{"compound": "bare Si(100), with buckled dimers (p(2×2))", "system": "band of the Si-N stretch of N bonded to two C, Hf and Si (mixed with the skeletal bend at N bonded to two C, Hf and Si; one mode per cell) at the reacting site after the step Hf(NEtMe)4 → Hf(NEtMe)3* + NEtMe*, 1.2 nm² cell", "method": "rev-vdW-DF2", "remark": "the product may have lower forms", "mean length of the stretching bonds [Å]": 1.887}
{"compound": "hydroxylated α-Al2O3(0001), with 15.3 bridging OH per nm²", "system": "band of the O-H stretch of hydrogen-bonded OH bonded to two Al and Hf (2 modes per cell) at the reacting site before the step O-H* + O-HfCl3* → (O)2HfCl2* + HCl (earlier: HfCl4 binds at O-H and loses Cl as HCl), 1.4 nm² cell", "method": "rev-vdW-DF2", "mean length of the stretching bonds [Å]": 1.000}
{"compound": "β-Si3N4(0001) with 6.0 NH2/nm² and 6.0 NH/nm²", "system": "band of the symmetric N-H stretch of weakly hydrogen-bonded NH2 bonded to Hf and Si (one mode per cell) at the reacting site before the step N-HfCl3* + NH3 → N-HfCl2(NH2)* + HCl (earlier: HfCl4 binds at N-H and loses Cl as HCl), 1.5 nm² cell", "method": "PBEsol", "mean length of the stretching bonds [Å]": 1.027}
{"compound": "bare Co(0001)", "system": "band of the symmetric C-H stretch of CH2 bonded to C and S (one mode per cell) at the reacting site after the step EtSH → SEt* + H* (EtSH dissociates at a bond to H), 0.8 nm² cell", "method": "r2SCAN+rVV10", "remark": "the product may have lower forms", "mean length of the stretching bonds [Å]": 1.092, "Cartesian force constant between the bond's two atoms (along the bond) [eV/Å²]": 30.5}
{"compound": "hydroxylated (111) facet of bixbyite-structured In2O3 with 3.4 bridged OH groups/nm²", "system": "band of the O-H stretch of OH bonded to three In (one mode per cell) at the reacting site after the step O-H* + MoO2Cl2 → O-MoO2Cl* + HCl, 1.8 nm² cell", "method": "PBEsol", "remark": "the product may have lower forms", "mean length of the stretching bonds [Å]": 0.974}
{"compound": "(10-10) face of AlN whose topmost Al atoms each carry one NH2 and whose topmost N atoms each carry one H", "system": "band of the C-H stretch of CH3 bonded to N (mixed with the antisymmetric C-H stretch of CH3 bonded to N; the 2nd highest in wavenumber of 3 such; one mode per cell) at the reacting site after the step N-H* + Hf(NMe2)4 → N-Hf(NMe2)3* + HNMe2, 0.9 nm² cell", "method": "PBEsol", "remark": "the product may have lower forms", "mean length of the stretching bonds [Å]": 1.113}
{"compound": "hydroxylated m-HfO2(-111) with 2.3 terminal and 2.3 bridging OH groups per nm²", "system": "band of the O-H stretch of hydrogen-bonded OH bonded to two Hf (the higher in wavenumber of 2 such; one mode per cell) at the reacting site before the step (O)2HfCl2* + H2O → (O)2HfCl(OH)* + HCl (earlier: HfCl4 binds at O-H and loses Cl as HCl, then the grafted group loses Cl as HCl to another O-H), 1.3 nm² cell", "method": "rev-vdW-DF2", "mean length of the stretching bonds [Å]": 0.993}
{"compound": "clean Si0.5Ge0.5(001)-2×1", "system": "band of the Si-Si stretch of SiH3 bonded to Si (mixed with the motion of the slab's own bonds; one mode per cell) at the reacting site after the step SiH4(g) → SiH3* + H* (at the two atoms of one dimer (bare Si and bare Si)), 2.5 nm² cell", "method": "r2SCAN+rVV10", "remark": "the product may have lower forms", "mean length of the stretching bonds [Å]": 2.332, "Cartesian force constant between the bond's two atoms (along the bond) [eV/Å²]": 9.2, "share of the named motion in the band [%]": 70}
{"compound": "hydroxylated α-cristobalite SiO2(101) (single silanols, 4.9 OH/nm²)", "system": "band of the S-H stretch of SH bonded to Hf (one mode per cell) at the reacting site after the step O-HfCl3* + H2S → O-HfCl2(SH)* + HCl (earlier: HfCl4 binds at O-H and loses Cl as HCl), 1.6 nm² cell", "method": "PBEsol", "remark": "the product may have lower forms", "mean length of the stretching bonds [Å]": 1.357}
{"compound": "clean Ru(0001) surface", "system": "band of the Si-C stretch of CH3 bonded to Si (mixed with the rock of CH3 bonded to Ru and Si; one mode per cell) at the reacting site before the step Cl* + SiMe3* → SiMe3Cl (earlier: SiMe3Cl dissociates at its bond to Cl), 1.0 nm² cell", "method": "PBEsol", "mean length of the stretching bonds [Å]": 1.892}
{"compound": "hydroxylated (10-10) surface of wurtzite ZnO (3.0 terminal OH/nm², 3.0 bridging OH/nm², 3.0 H2O/nm²)", "system": "band of the O-H stretch of hydrogen-bonded OH bonded to three Zn (4 modes per cell), 1.3 nm² cell", "method": "PBEsol", "mean length of the stretching bonds [Å]": 1.024}
{"compound": "clean Si0.25Ge0.75(001)-2×1", "system": "band of the Si-Si stretch of SiH bonded to two Cl and Si (mixed with the motion of the slab's own bonds; symmetric Si-Cl stretch of Cl bonded to Si; one mode per cell) at the reacting site after the step SiH2Cl2(g) → SiHCl2* + H* (at the two atoms of one dimer (bare Si and bare Si)), 2.5 nm² cell", "method": "PBEsol", "remark": "the product may have lower forms", "mean length of the stretching bonds [Å]": 2.326}